Formula & Space group & Case & Method & Result \\
\hline
Zn2SeTe & P3m1 & - & DFT (PBE) & lattice constant a 4.208 Å; lattice constant c 6.912 Å; density 5.286 g/cm³; mean distance to the nearest neighbour 2.533 Å \\
B2 TaW & - & - & DFT (PBE) & density 17.76 g/cm³; mean distance to the nearest neighbour 2.809 Å; lattice constant a 3.243 Å; mean distance from the Ta site to its 8 nearest neighbours 2.809 Å \\
AuInTeSe & R3m & - & PET-OMAD-S (machine-learned potential) & bulk modulus 68 GPa \\
Hf2CN & P4/mmm & biaxial ε∥ = +1%, (100) plane & DFT (PBE) & lattice constant c 4.635 Å; density 12.95 g/cm³; mean distance to the nearest neighbour 2.302 Å; shortest distance from C to its first shell of neighbours 2.302 Å; longest distance from C to its first shell of neighbours 2.317 Å; strain normal to the (100) plane -0.504 % \\